Simulation summary

compound; symmetry; system; functional; distance from the Se atom to its nearest neighbour, Bi (charge 0) [Å]; displacement of the Se atom from the lattice site (charge 0) [Å]
BiSbTe3; P2/m, #10; substitutional selenium impurity at the tellurium site (SeTe), an ordered alloy, on the 1e site with 2 Sb + 4 Bi neighbours at a mean 3.23 Å; DD-RSH-CAM; 3.11; 0.01